DFT (r2SCAN) run on Pb2ZrTiO6 (space group R3m, no. 160), rhenium substitutional on zirconium finished: Bader charge of the Re atom (defect charge +3) = 3.08 e, Bader charge of the Re atom (defect charge +2) = 2.83 e, Bader charge of the Re atom (defect charge +1) = 2.55 e, Bader charge of the Re atom (defect charge 0) = 2.26 e, Bader charge of the Re atom (defect charge -1) = 2.09 e, Bader charge of the Re atom (defect charge -2) = 1.95 e